Q: What does HISS give for SnPb$_4$S$_4$Se (R$\bar{3}$m, #166) ((0001) plane strained biaxially by +2%, remaining dimensions unchanged)?
A: The calculated band gap is 0.7 eV.

Task: estimate the DFT (LDA) result for IrV$_2$C (R3m, #160) (-0.5% strain applied along the [11$\bar{2}$0] axis).
Answer: density of states within about 0.2 eV of the Fermi level 0.621 states/eV per atom and mean Fermi velocity 3.008 10⁵ m/s

Task: estimate the WC result for chalcopyrite silver gallium ditelluride.
Answer: calculated band gap 0.2 eV
As measured, it has a band gap of 1.32 eV (chalcopyrite, 300 K).

Task: estimate the OFR2 result for MoW$_5$Si$_2$ (P$\bar{4}$m2, #115) (in the V$_5$MoSi$_2$ lattice).
Answer: density of states within about 0.2 eV of the Fermi level 0.377 states/eV per atom

Task: estimate the DFT-PBEsol result for NaZnAsO$_4$ (sodium zinc arsenate) (I$\bar{4}$, #82).
Answer: volume 15 Å³/atom

Q: What does PET-MAD-S 1.6 (machine-learned potential) give for Zn$_2$MgO$_3$ (I4/mmm, #139) (pressurized to 3 GPa)?
A: The volume is 9 Å³/atom.

Task: estimate the DFT-HSE06 result for Ag$_5$CuHf$_6$ (Cmm2, #35).
Answer: formation energy -0.1 eV/atom

Task: estimate the MACE-MPA-0 (machine-learned potential) result for PtZnLa$_2$O$_6$ (R$\bar{3}$, #148).
Answer: formation energy -2.3 eV/atom

Q: What does PET-MAD-S 1.6 (machine-learned potential) give for TaIrSi (F-43m) (-4.5% uniaxial strain along [111], other dimensions held)?
A: The energy relative to the unstrained cell is 41.70 meV/atom and the uniaxial stress, positive in tension is -17.82 GPa.

Q: What does vdW-DF3-opt1 give for NbTa2C2 (R-3m)?
A: The calculated band gap is 0.0 eV.

Q: What does DFT-HSE06 give for MgIn2S4 (P-42m)?
A: The formation energy is -0.9 eV/atom.

Q: What does DFT-PBEsol give for K$_2$GeCl$_6$ (I4/m, #87) ([100], [001] shear strain component = +3%)?
A: The static dielectric constant is 8.

Task: estimate the r²SCAN+SOC result for CdPt$_5$ (C2/m, #12) (remark: doubtful: it includes the strain energy of another functional's geometry).
Answer: formation energy -0.1 eV/atom

Q: What does DFT-PBEsol give for PbSb$_2$O$_6$ (lead metaantimonate) (C2/m, #12)?
A: The density is 6.607 g/cm³, the mean distance to the nearest neighbour is 2.016 Å, the lattice constant a is 10.14 Å, the lattice constant b is 3.990 Å, the lattice constant c is 7.692 Å and the β of the conventional cell is 118.0 °.

Task: estimate the DFT (LDA) result for trigonal Mo3IrAgAl3 (P3m1) (remark: doubtful: the average over energy may be far from the value at the Fermi level itself, and can even change the other way).
Answer: density of states within about 0.2 eV of the Fermi level 0.548 states/eV per atom

Task: estimate the DFT-r2SCAN result for Y2Rh3Si (R-3m).
Answer: lattice constant a 5.555 Å, lattice constant c 11.59 Å, density 8.278 g/cm³ and mean distance to the nearest neighbour 2.625 Å

Task: estimate the DFT-PBEsol result for Si$_3$CN$_4$ (Pm, #6).
Answer: hole mass (harmonic mean over directions) 0.585 m_e, shear modulus (Hill average) 98.92 GPa, Young's modulus (Hill average) 241.9 GPa, highest zone-centre vibration of the computed cell 1072 cm⁻¹, energy of mixing from CN and SiN in the Pnnm structure 180.9 meV/atom and Poisson's ratio (Hill average) 0.223

Task: estimate the PET-OMAD-S (machine-learned potential) result for Mg$_3$SrS$_4$ (P4/mmm, #123).
Answer: volume 20 Å³/atom

Q: What does DFT-r2SCAN give for Cd$_2$Sc (P6/mmm, #191)?
A: The elastic Debye temperature is 282.4 K.

Q: What does MACE-MPA-0 (machine-learned potential) give for PtCoSi (P4/nmm)?
A: The bulk modulus is 214 GPa.

Task: estimate the DFT-r2SCAN result for SnCrMn$_2$ (F$\bar{4}$3m, #216).
Answer: density 6.843 g/cm³, mean distance to the nearest neighbour 2.807 Å, lattice constant a 6.482 Å and mean distance from the Cr site to its 8 nearest neighbours 2.807 Å

Task: estimate the DFT-PBEsol result for Ta3CuZn2 (P4/mmm).
Answer: density of states within about 0.2 eV of the Fermi level 0.548 states/eV per atom

Q: What does DFT-PBEsol give for ZrHfCS (P$\bar{6}$m2, #187)?
A: The density of states within about 0.2 eV of the Fermi level is 0.190 states/eV per atom, the shear modulus (Hill average) is 130.4 GPa, the Young's modulus (Hill average) is 316.9 GPa, the elastic constant C11 is 331.5 GPa, the elastic constant C12 is 96.20 GPa and the elastic constant C13 is 117.8 GPa.

Q: What does DFT-r2SCAN give for BiTaO$_5$ (C2/c, #15) (in the VBiO$_5$ lattice)?
A: The lowest optical phonon at the zone centre (negative if imaginary) is -44.85 cm⁻¹, the mean electronic relative permittivity is 4.046 and the long-wavelength refractive index (mean over directions) is 2.011.